Simulation summary

With r2SCAN-D4//ωB97X-D3(BJ), we obtain for cleavage of the BH(OH$_{2}$)–H bond in gas-phase BH$_{2}$(OH$_{2}$) (remark: not checked against measurements; a structure keeps a stray imaginary mode; the neutral has a lower form) a bond cleavage energy at 0 K of 4.05 eV. With ωB97X-D3(BJ), we obtain for gaseous GeCl3(NEt2)⁻ (doublet, anion of: trichloro(diethylamino)germane) a maximum Hirshfeld spin population ρ$_{s}$(Cl) of 0.20 and an integrated Hirshfeld spin density on the diethylamido ligand of 0.06. With RPBE-D3//r2SCAN+rVV10, we obtain for adsorbed NF$_{3}$ on hydroxylated anatase-TiO$_{2}$(001), 4.7 terminal OH/nm² (coverage 0.78 per nm², reacted: split into NO (with O from the surface, unbound) and 3 × F (on Ti), 3 F-N bonds opened) (remark: not checked against measurements; the real surface's reconstruction is left out; other products may be lower) a reactive adsorption energy from the gas (negative if exothermic) of -3.86 eV. Calculations on *CH$_{3}$C(CH$_{2}$)CH$_{2}$ → *CH$_{3}$C(CH)CH$_{2}$ + *H on the Al/Sc-terminated Al$_{3}$Sc(111) facet with rev-vdW-DF2 (remark: this method missed its lab check) yield an activation energy (E$_{a}$) relative to the adsorbed reactant state of 0.88 eV. Calculations on electron-induced dipolar dissociation (DD) of an isolated CoI molecule into Co⁺ and I⁻ with r2SCAN-D4//ωB97X-D3(BJ) (remark: not checked against measurements) yield a thermodynamic threshold (T = 0 K) of 7.77 eV. Calculations on the Lu-Pd-Al compound LuPdAl (#189) with TASK (remark: not checked against measurements; the lattice has imaginary phonons at 295 K in one or more functionals) yield a (ρ₀λ)_a, constant mean free path of 16.5 ×10⁻¹⁶ Ω m², a (ρ₀λ)_c, constant mean free path of 7.61 ×10⁻¹⁶ Ω m² and an orientation-averaged ρ₀λ figure of merit in the constant-mean-free-path approximation of 11.9 ×10⁻¹⁶ Ω m². Calculations on an H atom in an interstitial position near the boundary between monoclinic HfO$_{2}$(001) and amorphous SiO$_{2}$ (3.2 Å into the amorphous SiO2 from interface 2, bonded to 1 O at charge +1, bonded to 1 Si at charge -1) with TASK (remark: one site in one model; its depth differs with its charge; the same calculation in HSE06 missed its lab check) yield an effective U for charge state 0 of -2.55 eV. With r2SCAN+rVV10//rev-vdW-DF2, we obtain for the reaction Ti(CH3)* → Ti(CH2)* + H* on Si-terminated C54-TiSi2(111) (remark: the same calculation in rev-vdW-DF2 missed its lab check; the barrier may be too low, as DFT didn't follow the whole path) an activation energy (E$_{a}$) relative to the adsorbed reactant state of 1.31 eV.